DFT results

FeB-type YNi by r²SCAN → CIELAB lightness 81, a* value 0.00, CIELAB b* 1, CIELAB chroma C* 1
NiCu$_{2}$Al$_{4}$ (space group No. 139) by r²SCAN → CIELAB lightness 83, a* value -3, CIELAB b* 0.00, CIELAB chroma C* 3
Fe$_{2}$Ni (space group No. 164) by r²SCAN → CIELAB lightness 82, a* value -3, CIELAB b* 5, CIELAB chroma C* 5
Ag$_{5}$Ga$_{2}$Al$_{4}$ (space group No. 12) by r²SCAN → CIELAB lightness 89, a* value 1, CIELAB b* 2, CIELAB chroma C* 2
HfCo$_{2}$Zn (space group No. 123) by r²SCAN → CIELAB lightness 78, a* value 0.00, CIELAB b* 4, CIELAB chroma C* 4
MgTiNiPt (space group No. 216) by r²SCAN → CIELAB lightness 75, a* value 9, CIELAB b* -2, CIELAB chroma C* 9
Ta$_{4}$Rh$_{5}$In (space group No. 123) by r²SCAN → CIELAB lightness 80, a* value -3, CIELAB b* 2, CIELAB chroma C* 4
Co$_{7}$Rh (space group No. 187) by r²SCAN → CIELAB lightness 86, a* value -2, CIELAB b* 0.00, CIELAB chroma C* 2
ordered CoSn$_{0.5}$Ge$_{0.5}$ (space group No. 14) by r²SCAN → CIELAB lightness 72, a* value 3, CIELAB b* 2, CIELAB chroma C* 3
AuSbTe (space group P3m1) by r²SCAN+rVV10 → CIELAB lightness 93, a* value 0.00, CIELAB b* 1, CIELAB chroma C* 1
Pd$_{2}$Cu$_{5}$Au$_{5}$ (space group No. 12) by r²SCAN → CIELAB lightness 83, a* value 1, CIELAB b* 6, CIELAB chroma C* 6
Sr$_{2}$CaMg$_{9}$ (space group No. 166) by r²SCAN → CIELAB lightness 87, a* value 2, CIELAB b* 0.00, CIELAB chroma C* 2
SrHg$_{2}$In$_{2}$ (space group No. 139) by r²SCAN → CIELAB lightness 82, a* value -2, CIELAB b* 2, CIELAB chroma C* 2
Zr3Cu2Si4 (space group C2/m) by r²SCAN → CIELAB lightness 77, a* value 0.00, CIELAB b* 2, CIELAB chroma C* 2
BaAl3 (space group P63/mmc) by r²SCAN → CIELAB lightness 79, a* value 0.00, CIELAB b* -1, CIELAB chroma C* 1
TaRu$_{2}$Rh (space group No. 123) by r²SCAN → CIELAB lightness 80, a* value 1, CIELAB b* -6, CIELAB chroma C* 6
NbNi6Cu (space group P-6m2) by r²SCAN → CIELAB lightness 83, a* value 0.00, CIELAB b* 0.00, CIELAB chroma C* 0.00
Mg$_{4}$AlB$_{10}$ (space group No. 191) by r²SCAN → CIELAB lightness 71, a* value 2, CIELAB b* 6, CIELAB chroma C* 6
Zr$_{2}$FeZn (space group No. 123) by r²SCAN → CIELAB lightness 75, a* value 0.00, CIELAB b* -2, CIELAB chroma C* 2
Sc$_{3}$ZnAl$_{2}$ (space group No. 123) by r²SCAN → CIELAB lightness 81, a* value -1, CIELAB b* 4, CIELAB chroma C* 4
Rh$_{3}$InSnSe$_{2}$ (space group No. 166) by r²SCAN → CIELAB lightness 73, a* value 3, CIELAB b* 4, CIELAB chroma C* 6
YMo2SiC (space group Cmcm) by r²SCAN → CIELAB lightness 77, a* value 3, CIELAB b* 5, CIELAB chroma C* 5
Ta4NbGeB2 (space group I4/mcm) by r²SCAN → CIELAB lightness 76, a* value 2, CIELAB b* 2, CIELAB chroma C* 3
Ta$_{5}$Nb$_{4}$Pt (space group No. 123) by r²SCAN → CIELAB lightness 80, a* value 3, CIELAB b* 7, CIELAB chroma C* 8